Relaxed structures from a DFT study of interstitial H at the P core of the 30° Shockley partial in GaP (F-43m)

They can include metastable forms and reference structures, such as a clean host or a free molecule. Learned potentials proposed many of the starting structures, and made any amorphous part.

The defect in the dipole's cell (Ga288HP288, charge -3), relaxed in r2SCAN:
577
Lattice="20.6184 -18.908 0.9328 19.5518 18.908 -0.8187 0 0 15.4207" pbc="T T T"
P 12.015 9.044 -0.346
Ga 27.629 9.857 -0.268
P 16.531 5.893 -0.178
Ga 25.443 6.685 -0.192
P 18.742 9.035 -0.154
P 25.418 9.04 -0.194
Ga 14.258 9.821 -0.224
P 14.284 12.189 -0.196
Ga 16.581 3.529 -0.117
Ga 23.285 3.535 -0.092
P 23.226 5.893 -0.143
Ga 18.76 6.674 -0.144
Ga 20.971 9.823 -0.145
P 20.979 12.182 -0.109
Ga 16.527 12.969 -0.121
Ga 23.206 12.979 -0.133
P 23.241 15.334 -0.058
Ga 14.545 0.376 0.043
P 16.587 15.329 -0.036
Ga 18.83 16.131 -0.007
P 12.374 -0.421 0.095
Ga 25.824 -2.746 0.228
Ga 12.444 -2.775 0.251
P 28.167 -6.671 0.387
Ga 10.309 -5.961 0.449
P 30.424 -3.449 0.389
Ga 30.407 -5.837 0.48
P 10.286 -3.645 0.458
P 8.076 -6.716 0.585
Ga 5.915 -2.758 0.726
Ga 32.692 -2.703 0.829
Ga 3.831 0.393 0.936
P 5.995 -0.402 0.954
P 39.609 -0.409 1.076
Ga 37.42 0.395 1.128
P 32.864 -0.356 1.233
P 4.07 2.761 1.17
Ga 6.353 3.512 1.26
P 6.39 5.893 1.335
Ga 33.164 3.602 1.447
P 33.203 5.949 1.483
Ga 8.644 6.655 1.492
P 10.971 2.684 1.622
P 30.951 2.887 1.612
Ga 28.76 6.74 1.614
P 28.746 9.081 1.636
Ga 10.893 9.857 1.556
Ga 13.19 3.509 1.725
P 13.158 5.884 1.654
P 26.56 5.906 1.727
Ga 15.392 6.671 1.735
P 15.385 9.037 1.716
Ga 24.304 9.824 1.743
P 17.725 2.746 1.832
P 24.405 2.749 1.84
Ga 19.942 3.53 1.845
Ga 26.613 3.546 1.778
P 19.885 5.89 1.791
Ga 22.107 6.676 1.785
P 22.082 9.032 1.778
Ga 17.621 9.82 1.771
P 17.638 12.182 1.808
P 24.301 12.174 1.778
Ga 19.872 12.973 1.828
P 9.074 -0.561 1.867
P 28.885 -0.391 1.883
Ga 24.532 0.39 1.937
P 19.92 15.333 1.91
Ga 22.154 16.139 1.891
P 15.662 -0.401 1.995
P 22.324 -0.403 1.971
Ga 11.167 0.323 1.984
Ga 17.858 0.387 1.969
P 18.004 -16.143 2.127
Ga 20.232 -15.347 2.099
P 20.233 -3.544 2.103
Ga 15.763 -2.759 2.115
Ga 22.453 -2.76 2.107
P 20.296 -12.984 2.17
Ga 15.866 -12.181 2.224
Ga 22.532 -12.2 2.184
P 15.87 -9.826 2.244
P 22.551 -9.835 2.206
Ga 18.089 -9.043 2.204
P 18.068 -6.686 2.184
P 24.778 -6.69 2.221
Ga 13.609 -5.908 2.245
Ga 20.289 -5.903 2.17
P 13.565 -3.558 2.184
P 26.971 -3.536 2.197
Ga 29.203 -2.709 2.239
Ga 30.937 0.629 2.243
Ga 24.788 -9.056 2.251
Ga 27.014 -5.899 2.288
P 29.279 -9.864 2.389
Ga 11.422 -9.062 2.359
P 11.406 -6.723 2.372
P 31.532 -6.667 2.443
Ga 9.176 -2.781 2.384
Ga 6.968 -5.938 2.534
P 6.978 -3.606 2.61
Ga 33.784 -5.913 2.654
P 33.836 -3.549 2.739
Ga 36.103 -2.78 2.833
P 2.716 -0.4 2.856
Ga 0.529 0.399 2.917
Ga 7.257 0.352 2.901
P 36.326 -0.42 3.04
Ga 34.138 0.359 3.134
P 7.484 2.721 3.202
P 34.246 2.749 3.331
Ga 32.097 6.733 3.426
Ga 9.768 3.447 3.472
P 9.77 5.846 3.452
P 29.859 6.023 3.543
P 12.015 9.045 3.51
Ga 29.886 3.702 3.551
Ga 12.008 6.66 3.555
Ga 14.256 9.826 3.632
Ga 27.636 9.845 3.586
P 14.357 2.737 3.688
P 27.726 2.76 3.699
Ga 16.58 3.526 3.739
P 16.53 5.89 3.677
P 23.229 5.893 3.711
Ga 18.758 6.672 3.712
Ga 25.446 6.689 3.66
P 18.742 9.033 3.701
P 25.419 9.042 3.66
Ga 20.97 9.822 3.709
P 14.279 12.196 3.662
P 20.98 12.181 3.745
Ga 16.523 12.971 3.738
Ga 23.208 12.977 3.721
Ga 27.8 0.377 3.826
P 21.073 2.745 3.783
Ga 23.285 3.534 3.761
P 16.576 15.333 3.829
P 23.241 15.333 3.796
P 12.321 -0.422 3.929
P 18.997 -0.401 3.901
P 25.606 -0.404 3.902
Ga 14.509 0.377 3.901
Ga 21.2 0.386 3.887
Ga 18.82 16.132 3.852
P 21.33 -16.139 4.019
Ga 23.581 -15.35 4.032
P 16.894 -3.546 4.045
Ga 19.103 -2.758 4.018
Ga 16.902 -15.35 4.072
P 16.963 -12.986 4.136
P 23.643 -12.983 4.113
Ga 19.187 -12.197 4.106
P 19.202 -9.835 4.128
Ga 21.43 -9.051 4.13
P 21.413 -6.69 4.107
Ga 16.947 -5.902 4.11
Ga 23.643 -5.909 4.133
P 23.588 -3.55 4.058
Ga 12.432 -2.772 4.107
Ga 25.815 -2.755 4.091
Ga 25.893 -12.209 4.181
P 25.916 -9.835 4.193
Ga 14.757 -9.042 4.181
P 14.734 -6.692 4.164
P 28.17 -6.667 4.242
P 30.437 -3.445 4.24
P 12.543 -9.835 4.265
Ga 28.161 -9.05 4.292
Ga 10.289 -5.922 4.309
Ga 30.411 -5.835 4.333
P 10.249 -3.585 4.309
P 8.074 -6.722 4.44
Ga 5.92 -2.776 4.57
Ga 32.727 -2.734 4.672
Ga 31.003 0.626 4.724
P 6.037 -0.416 4.755
Ga 3.863 0.399 4.784
P 39.578 -0.406 4.944
Ga 37.38 0.395 5.01
P 4.074 2.766 5.022
P 33.049 -0.414 5.079
Ga 6.348 3.531 5.105
P 6.388 5.905 5.186
Ga 33.184 3.608 5.278
P 33.21 5.952 5.33
Ga 8.645 6.657 5.348
P 30.986 2.871 5.428
Ga 10.892 9.858 5.412
P 10.955 2.692 5.46
P 13.155 5.879 5.51
Ga 28.756 6.745 5.496
P 28.745 9.083 5.503
Ga 13.187 3.503 5.579
Ga 26.605 3.549 5.614
P 19.886 5.889 5.645
P 26.556 5.908 5.582
Ga 15.39 6.668 5.589
Ga 22.109 6.675 5.638
P 15.384 9.035 5.569
P 22.082 9.032 5.633
Ga 17.62 9.817 5.625
Ga 24.305 9.822 5.599
P 24.301 12.173 5.635
P 29.06 -0.34 5.729
P 17.727 2.745 5.686
P 24.399 2.749 5.695
Ga 19.945 3.529 5.7
P 17.64 12.179 5.66
Ga 19.873 12.971 5.681
Ga 22.155 16.137 5.743
P 15.672 -0.404 5.83
P 22.305 -0.406 5.836
Ga 11.113 0.337 5.8
Ga 17.867 0.386 5.811
Ga 24.503 0.389 5.814
P 19.922 15.331 5.761
P 17.995 -16.143 5.986
Ga 20.227 -15.347 5.957
P 20.294 -12.983 6.027
Ga 22.53 -12.197 6.04
P 18.068 -6.687 6.039
Ga 20.288 -5.904 6.027
P 13.567 -3.563 6.029
P 20.231 -3.546 5.96
Ga 15.765 -2.761 5.963
Ga 22.45 -2.763 5.965
Ga 15.871 -12.178 6.077
P 15.872 -9.825 6.099
P 22.552 -9.832 6.062
Ga 18.091 -9.043 6.059
Ga 24.79 -9.05 6.109
P 24.785 -6.682 6.077
Ga 13.612 -5.913 6.095
Ga 27.024 -5.887 6.143
P 26.993 -3.518 6.051
Ga 29.231 -2.677 6.088
P 29.279 -9.864 6.245
Ga 11.424 -9.07 6.204
P 11.411 -6.734 6.205
P 31.529 -6.665 6.3
Ga 9.174 -2.794 6.275
Ga 6.969 -5.941 6.39
Ga 33.78 -5.91 6.519
P 6.974 -3.606 6.466
P 33.823 -3.546 6.617
Ga 36.086 -2.767 6.699
P 2.728 -0.401 6.693
Ga 7.182 0.366 6.681
P 9.251 -0.561 6.767
Ga 0.543 0.399 6.756
P 36.257 -0.403 6.93
P 7.465 2.723 7.04
Ga 34.052 0.421 7.051
P 34.232 2.785 7.196
Ga 9.759 3.432 7.323
P 9.767 5.835 7.307
Ga 32.095 6.717 7.278
Ga 29.891 3.594 7.386
P 29.874 5.949 7.389
Ga 12.004 6.656 7.41
P 12.014 9.042 7.364
Ga 27.628 9.849 7.443
P 14.363 2.73 7.541
P 27.707 2.774 7.544
P 16.53 5.891 7.532
Ga 25.442 6.682 7.518
P 25.416 9.036 7.516
Ga 14.257 9.82 7.486
P 14.283 12.188 7.514
Ga 27.874 0.422 7.621
P 21.072 2.743 7.64
Ga 16.581 3.527 7.592
Ga 23.285 3.534 7.618
P 23.225 5.892 7.567
Ga 18.759 6.673 7.566
P 18.741 9.034 7.556
Ga 20.97 9.821 7.565
P 20.977 12.18 7.601
Ga 16.527 12.968 7.589
Ga 23.204 12.975 7.577
P 12.382 -0.429 7.733
P 25.662 -0.393 7.73
Ga 21.187 0.384 7.748
P 16.585 15.329 7.675
P 23.235 15.331 7.652
Ga 18.829 16.13 7.704
P 18.985 -0.402 7.759
Ga 14.555 0.366 7.75
P 21.334 -16.139 7.872
Ga 16.902 -15.345 7.933
Ga 23.582 -15.35 7.887
P 16.89 -3.547 7.899
P 23.595 -3.544 7.911
Ga 19.1 -2.759 7.874
Ga 25.824 -2.747 7.939
P 16.962 -12.981 7.993
P 23.644 -12.983 7.967
Ga 19.187 -12.195 7.963
Ga 25.893 -12.21 8.038
P 19.203 -9.833 7.984
P 25.916 -9.837 8.05
Ga 14.753 -9.048 8.036
Ga 21.431 -9.049 7.986
P 14.731 -6.696 8.019
P 21.416 -6.687 7.962
Ga 16.943 -5.903 7.965
Ga 23.646 -5.905 7.988
Ga 12.447 -2.78 7.959
P 12.539 -9.846 8.117
Ga 28.16 -9.052 8.148
P 28.167 -6.67 8.099
P 10.291 -3.685 8.138
P 30.424 -3.448 8.1
Ga 10.314 -5.995 8.164
Ga 30.407 -5.836 8.191
P 8.074 -6.725 8.296
Ga 5.909 -2.769 8.422
Ga 32.692 -2.702 8.54
P 5.983 -0.401 8.573
Ga 3.818 0.399 8.648
P 39.607 -0.409 8.786
Ga 37.419 0.396 8.838
P 32.863 -0.356 8.944
P 4.067 2.764 8.881
Ga 6.347 3.522 8.96
P 6.388 5.897 9.043
Ga 33.164 3.603 9.157
P 33.202 5.949 9.192
Ga 8.645 6.648 9.205
P 10.967 2.69 9.312
P 30.951 2.887 9.323
Ga 28.759 6.736 9.324
P 28.746 9.076 9.347
Ga 10.892 9.855 9.267
Ga 13.196 3.507 9.43
P 13.157 5.881 9.363
P 26.56 5.904 9.437
Ga 15.392 6.669 9.445
P 15.384 9.036 9.426
P 17.725 2.746 9.541
Ga 26.612 3.544 9.489
P 19.885 5.889 9.501
Ga 22.107 6.674 9.495
P 22.08 9.03 9.488
Ga 17.62 9.819 9.481
Ga 24.302 9.818 9.454
P 17.637 12.181 9.518
P 24.295 12.168 9.489
Ga 19.872 12.972 9.539
P 28.884 -0.391 9.594
Ga 11.245 0.347 9.622
Ga 24.532 0.389 9.647
P 24.404 2.748 9.55
Ga 19.943 3.53 9.555
P 19.92 15.331 9.62
Ga 22.155 16.136 9.605
P 15.676 -0.405 9.699
P 22.323 -0.403 9.682
Ga 17.868 0.387 9.676
P 18.004 -16.143 9.838
Ga 20.232 -15.347 9.812
P 20.233 -3.544 9.813
Ga 15.768 -2.762 9.821
Ga 22.453 -2.761 9.818
P 20.296 -12.984 9.882
Ga 15.865 -12.181 9.935
Ga 22.531 -12.2 9.897
P 22.55 -9.835 9.918
Ga 18.089 -9.043 9.914
P 18.067 -6.686 9.894
P 24.778 -6.691 9.933
Ga 20.288 -5.903 9.881
P 13.57 -3.562 9.888
P 26.971 -3.536 9.909
P 15.869 -9.827 9.955
Ga 24.788 -9.056 9.966
Ga 13.614 -5.914 9.953
Ga 27.013 -5.899 10.001
Ga 29.202 -2.709 9.95
Ga 30.936 0.629 9.954
P 29.279 -9.869 10.101
Ga 11.429 -9.085 10.065
P 11.42 -6.754 10.077
Ga 9.195 -2.932 10.077
P 9.204 -0.614 10.132
P 31.531 -6.668 10.153
Ga 6.961 -5.951 10.244
P 6.964 -3.616 10.314
Ga 33.784 -5.913 10.364
P 33.835 -3.55 10.45
Ga 36.102 -2.78 10.544
Ga 7.113 0.362 10.515
P 2.715 -0.404 10.566
Ga 0.528 0.398 10.626
P 36.326 -0.421 10.75
Ga 34.138 0.36 10.845
P 7.479 2.705 10.894
P 34.245 2.75 11.042
Ga 32.098 6.729 11.139
Ga 9.777 3.416 11.191
P 9.771 5.824 11.164
P 12.013 9.04 11.22
Ga 29.885 3.701 11.262
P 29.858 6.022 11.254
Ga 12.006 6.653 11.266
Ga 14.255 9.823 11.342
Ga 27.634 9.842 11.296
P 14.36 2.735 11.398
P 27.726 2.76 11.409
Ga 16.581 3.527 11.448
P 16.53 5.891 11.387
P 23.229 5.891 11.421
Ga 18.759 6.673 11.422
Ga 25.446 6.687 11.371
P 18.742 9.034 11.411
P 25.418 9.039 11.371
Ga 20.971 9.823 11.42
P 14.278 12.194 11.372
Ga 16.522 12.97 11.448
Ga 23.209 12.979 11.433
Ga 27.799 0.377 11.537
P 21.072 2.744 11.494
Ga 23.284 3.533 11.472
P 20.981 12.182 11.456
P 16.576 15.332 11.54
P 23.252 15.335 11.505
H 9.354 -0.603 11.587
P 12.35 -0.413 11.636
P 18.996 -0.4 11.614
P 25.605 -0.404 11.613
Ga 14.533 0.372 11.605
Ga 21.2 0.386 11.599
Ga 18.821 16.131 11.563
P 21.331 -16.14 11.731
Ga 23.582 -15.352 11.749
Ga 19.103 -2.758 11.729
Ga 16.902 -15.35 11.783
P 16.962 -12.985 11.847
P 23.644 -12.985 11.825
Ga 19.187 -12.197 11.817
P 19.201 -9.834 11.84
Ga 21.429 -9.051 11.841
P 21.412 -6.69 11.818
Ga 16.947 -5.901 11.821
Ga 23.642 -5.909 11.845
P 16.893 -3.546 11.756
P 23.587 -3.549 11.769
Ga 12.441 -2.772 11.81
Ga 25.814 -2.755 11.802
Ga 25.895 -12.218 11.899
P 25.918 -9.842 11.906
Ga 14.756 -9.042 11.892
P 14.734 -6.691 11.876
P 12.545 -9.84 11.98
Ga 28.162 -9.054 12.004
P 28.17 -6.67 11.953
Ga 10.309 -5.974 12.016
Ga 30.411 -5.836 12.044
P 10.282 -3.655 12.018
P 30.437 -3.446 11.95
P 8.075 -6.725 12.15
Ga 5.93 -2.752 12.288
Ga 32.727 -2.735 12.383
Ga 31.002 0.626 12.435
P 6.05 -0.396 12.486
Ga 3.867 0.383 12.497
P 39.578 -0.407 12.654
Ga 37.381 0.395 12.719
P 4.075 2.755 12.736
P 33.049 -0.414 12.79
Ga 6.357 3.495 12.826
P 6.394 5.879 12.899
Ga 33.184 3.608 12.99
P 33.21 5.953 13.045
P 30.986 2.871 13.139
Ga 8.647 6.644 13.06
Ga 10.892 9.855 13.122
P 10.971 2.677 13.191
P 13.157 5.881 13.22
Ga 28.755 6.746 13.207
P 28.745 9.083 13.214
Ga 13.192 3.507 13.29
Ga 26.604 3.549 13.325
P 26.556 5.908 13.293
Ga 15.392 6.669 13.299
Ga 22.108 6.675 13.349
P 15.385 9.036 13.28
P 22.082 9.032 13.343
Ga 17.621 9.818 13.336
Ga 24.304 9.822 13.31
P 24.301 12.173 13.345
P 29.06 -0.341 13.44
P 17.726 2.746 13.396
P 24.398 2.749 13.406
Ga 19.944 3.53 13.411
P 19.886 5.89 13.356
P 17.64 12.179 13.371
Ga 19.874 12.971 13.392
P 15.671 -0.402 13.547
P 22.303 -0.405 13.548
Ga 17.866 0.387 13.526
Ga 24.502 0.39 13.525
P 19.925 15.33 13.471
Ga 22.16 16.136 13.454
P 9.121 -0.586 13.615
Ga 11.205 0.325 13.587
P 17.996 -16.143 13.697
Ga 20.228 -15.348 13.668
P 20.294 -12.984 13.737
Ga 20.286 -5.903 13.738
P 13.566 -3.557 13.741
P 20.229 -3.545 13.671
Ga 15.765 -2.76 13.675
Ga 22.448 -2.762 13.676
Ga 15.87 -12.177 13.788
Ga 22.531 -12.198 13.752
P 15.87 -9.824 13.811
P 22.552 -9.832 13.772
Ga 24.791 -9.052 13.82
Ga 18.089 -9.042 13.771
P 18.066 -6.685 13.752
P 24.785 -6.684 13.787
Ga 13.612 -5.909 13.808
P 26.993 -3.519 13.761
Ga 29.23 -2.678 13.798
Ga 11.426 -9.076 13.923
P 11.416 -6.742 13.929
Ga 27.023 -5.887 13.853
P 29.28 -9.873 13.955
P 31.528 -6.668 14.01
Ga 9.192 -2.828 13.981
Ga 6.966 -5.935 14.101
Ga 33.779 -5.912 14.229
P 6.976 -3.602 14.183
P 33.823 -3.547 14.327
Ga 36.086 -2.768 14.409
P 2.727 -0.403 14.406
Ga 7.248 0.339 14.524
Ga 0.544 0.398 14.467
P 36.259 -0.403 14.64
Ga 34.053 0.42 14.762
P 7.491 2.711 14.774
P 34.233 2.784 14.907
P 9.773 5.836 15.021
Ga 32.094 6.72 14.993
Ga 9.777 3.433 15.053
Ga 29.891 3.596 15.097
P 29.874 5.951 15.1
Ga 12.007 6.659 15.121
Ga 27.875 0.422 15.331
P 14.362 2.737 15.255
P 27.707 2.775 15.255
P 25.663 -0.392 15.44
P 21.072 2.744 15.351
P 18.981 -0.401 15.474
Ga 21.185 0.385 15.461
P 21.336 -16.14 15.582
Ga 23.586 -15.352 15.598
Ga 16.902 -15.345 15.643
P 16.887 -3.545 15.612
P 23.595 -3.543 15.621
Ga 19.097 -2.758 15.586
P 16.962 -12.981 15.704
P 23.645 -12.985 15.677
Ga 19.187 -12.196 15.673
Ga 25.897 -12.22 15.747
P 19.203 -9.833 15.694
Ga 14.751 -9.044 15.748
Ga 21.431 -9.049 15.696
P 14.728 -6.692 15.732
P 21.416 -6.687 15.672
Ga 16.942 -5.901 15.677
Ga 23.646 -5.905 15.697
P 12.538 -9.842 15.837
P 25.917 -9.843 15.758
Ga 28.16 -9.054 15.856
